Calculated properties

| crystal | system | functional | remark | final-state (screening) part of the O 1s shift (relative to the substrate's own line) [eV] |
|---|---|---|---|---|
| hydroxylated wurtzite ZnO(0001) (5.6 bridging OH/nm²) | surface O atom (bonded to 2 Zn, and to Sn of the adsorbate; 0.2 Å above the adsorbate-free surface's top heavy atom) beside the adsorbed product of the step O-Sn(OMe)3* + H2O → O-Sn(OH)(OMe)2* + MeOH (earlier: Sn(OMe)4 monomer binds at O-H and loses OMe as MeOH), adsorbed at a surface density of 0.92 × 10¹⁴ per cm² | r2SCAN ΔSCF on r2SCAN+rVV10 geometries | its lab check passed, but had no case like this; the slab has an unscreened polarization field; the product may have lower forms | 0.09 |